Computed values

According to r2SCAN+U, the neutral point defect V(Si) in tetragonal SrCrSi₄O₁₀ (P4/ncc) (Si-rich) has a net moment change of 2.1 Bohr magnetons.
According to DFT-r2SCAN, the neutral point defect V(Mg) in monoclinic MgMo₂O₇ (P2₁/c) (Mg-rich) has a net moment change of 0.0 Bohr magnetons.